First-principles data

Compound & Space group & System & Functional & Remark & Result \\
\hline
AlPt₂Mn & P4/mmm, tetragonal & (110) facet, d_slab = 8.0 Å & DFT-LDA & not the ground state; doubtful: it includes the strain energy of another functional's geometry & E_surf 2.15 J m⁻² \\
In₅P₄As & R-3m, rhombohedral & - & GGA-PBEsol & - & average volume per atom 20.8 Å3/atom \\